DFT results

orthorhombic TiTaNb6 (Amm2, no. 38) by DFT (r2SCAN) => electronic DOS at the Fermi energy 1.38 per eV per atom
Sc8Hf2Zr (C2/m) by DFT (r2SCAN) => electronic DOS at the Fermi energy 1.13 per eV per atom
MgPdAl2 (Pnma) by DFT (r2SCAN) => electronic DOS at the Fermi energy 0.19 per eV per atom
orthorhombic Fe4Ni3Pt4 (Immm, no. 71) by DFT (r2SCAN) => electronic DOS at the Fermi energy 0.66 per eV per atom
Mn2NiPt8 (C2/m) by DFT (r2SCAN) => electronic DOS at the Fermi energy 0.80 per eV per atom
rhombohedral Y4PtZn2Al (R-3m, no. 166) by DFT (r2SCAN) => electronic DOS at the Fermi energy 0.47 per eV per atom
orthorhombic Y3RhPt2ZnSn2 (Amm2, no. 38) by DFT (r2SCAN) => electronic DOS at the Fermi energy 0.69 per eV per atom
tetragonal Y2Pt4ZnSn3 (P-4m2, no. 115) by DFT (r2SCAN) => electronic DOS at the Fermi energy 0.48 per eV per atom
orthorhombic LaZn6 (Pnma, no. 62) by DFT (r2SCAN) => electronic DOS at the Fermi energy 0.38 per eV per atom
hexagonal Hf4AuC2As (P-6m2, no. 187) by DFT (r2SCAN) => electronic DOS at the Fermi energy 0.41 per eV per atom
monoclinic Cr2Ru5 (C2/c, no. 15) by DFT (r2SCAN) => electronic DOS at the Fermi energy 0.93 per eV per atom
monoclinic La3FeAu (C2/m, no. 12) by DFT (r2SCAN) => electronic DOS at the Fermi energy 0.89 per eV per atom
cubic RuPtCuSi (F-43m, no. 216) by DFT (r2SCAN) => electronic DOS at the Fermi energy 0.33 per eV per atom
monoclinic Ca2La3Ir2 (C2/m, no. 12) by DFT (r2SCAN) => electronic DOS at the Fermi energy 0.74 per eV per atom
monoclinic Au4ZnSn (P2/m, no. 10) by DFT (r2SCAN) => electronic DOS at the Fermi energy 0.28 per eV per atom
hexagonal Zr5Sn3S (P6_3/mcm, no. 193) by DFT (r2SCAN) => electronic DOS at the Fermi energy 0.40 per eV per atom
cubic Pd6Al2B (Fm-3m, no. 225) by DFT (r2SCAN) => electronic DOS at the Fermi energy 0.38 per eV per atom
MgZrZn (P4mm) by DFT (r2SCAN) => electronic DOS at the Fermi energy 0.54 per eV per atom
triclinic MgMn3Pd6 (P-1, no. 2) by DFT (r2SCAN) => electronic DOS at the Fermi energy 0.33 per eV per atom
tetragonal BaNi2AsP (I4mm, no. 107) by DFT (r2SCAN) => electronic DOS at the Fermi energy 0.69 per eV per atom
Y4NiGa3 (Pmm2) by DFT (r2SCAN) => electronic DOS at the Fermi energy 0.68 per eV per atom
Cu9Se8 (R3m) by DFT (r2SCAN) => electronic DOS at the Fermi energy 0.74 per eV per atom
Ti2FeIr2AgAl2 (P-4m2) by DFT (r2SCAN) => electronic DOS at the Fermi energy 0.44 per eV per atom
orthorhombic Ag2GeSbS4 (Pmn2_1, no. 31) by DFT (r2SCAN) => electronic DOS at the Fermi energy 0.15 per eV per atom